Calculated properties

crystal & method & remark & heat of reaction, ΔH, at 298 K [kJ/mol] \\
\hline
the gas-phase reaction NCCHO → HCN + CO & CCSD(T)//PBE0-D3(BJ) & not checked against measurements & -34.8 \\